Computed values

r²SCAN run on hexagonal La(OH)3(10-10) finished: surface energy γ = 0.40 J/m^2
r²SCAN run on α-Mg2C3(001) finished: surface energy γ = 1.15 J/m^2
r²SCAN run on TiMoB(010) (Cmcm) finished: surface energy γ = 2.75 J/m^2
r²SCAN run on Dy2CO(10-17) (R-3m) finished: surface energy γ = 1.28 J/m^2
r²SCAN run on MgSn(211) (P4/mmm) finished: surface energy γ = 0.50 J/m^2
r²SCAN run on RuSi2(101) (Cmce) finished: surface energy γ = 1.67 J/m^2
r²SCAN run on ScSe(20-21) (P6_3/mmc) finished: surface energy γ = 0.94 J/m^2
r²SCAN run on Mn3Al2B2(041) (Cmmm) finished: surface energy γ = 1.89 J/m^2
r²SCAN run on Ga3VO7(02-21) (R3m) (remark: may be polar) finished: surface energy γ = 1.21 J/m^2
r²SCAN run on Ba4ZnO (Immm), (010) surface finished: surface energy γ = 0.28 J/m^2
r²SCAN run on MgZn2N2(010) (Ibca) finished: surface energy γ = 1.52 J/m^2
r²SCAN run on SrPd3Zn2(11-21) (P6/mmm) finished: surface energy γ = 1.19 J/m^2
r²SCAN run on B19 WIr (Pmma), (100) surface finished: surface energy γ = 2.84 J/m^2
r²SCAN+rVV10 run on Ca2CuO2Cl(0001) (R-3m) (remark: may be polar) finished: surface energy γ = 1.88 J/m^2
r²SCAN+rVV10 run on tetradymite-type Hf2PTe2(0001) finished: surface energy γ = 0.18 J/m^2
r²SCAN run on La2Sn2O7(001) (P-1) finished: surface energy γ = 0.95 J/m^2
r²SCAN+rVV10 run on Li2CuSn2(103) (I4_1/amd) finished: surface energy γ = 0.90 J/m^2
r²SCAN run on spinel CoCr2O4 (Fd-3m), (111) surface finished: surface energy γ = 1.91 J/m^2
r²SCAN run on PbZn2SiN4(120) (Pmn2_1) finished: surface energy γ = 1.40 J/m^2
r²SCAN run on ZnIn2SnP4(211) (I-42m) finished: surface energy γ = 0.83 J/m^2
r²SCAN run on RuIr3(111) (I4/mmm) finished: surface energy γ = 2.96 J/m^2
r²SCAN run on NdPd3Se4(211) (Pm-3n) finished: surface energy γ = 0.69 J/m^2
r²SCAN run on Ca2Pd2Cd(001) (C2/c) finished: surface energy γ = 0.94 J/m^2
r²SCAN run on YTaN2 (Pnma), (011) surface finished: surface energy γ = 1.92 J/m^2
r²SCAN+rVV10 run on MgHgGe2P4(114) (I-4) finished: surface energy γ = 0.94 J/m^2
r²SCAN run on MgCdZn2O4(010) (Pmn2_1) finished: surface energy γ = 1.10 J/m^2
r²SCAN+rVV10 run on Ni2Se3 (P-31c), (10-13) surface finished: surface energy γ = 0.71 J/m^2
r²SCAN run on Heusler Pd2MnGe(110) finished: surface energy γ = 1.07 J/m^2
r²SCAN run on Mn2Fe5Al(100) (I4/mmm) finished: surface energy γ = 2.14 J/m^2
r²SCAN run on InTi4N3(10-10) (P6_3/mmc) finished: surface energy γ = 1.84 J/m^2
r²SCAN run on Ca5Ta4O15(0001) (P-3c1) finished: surface energy γ = 0.84 J/m^2
r²SCAN run on LiGaSn2Se6 (Cc), (110) surface (remark: perhaps lowered by a distortion) finished: surface energy γ = 0.20 J/m^2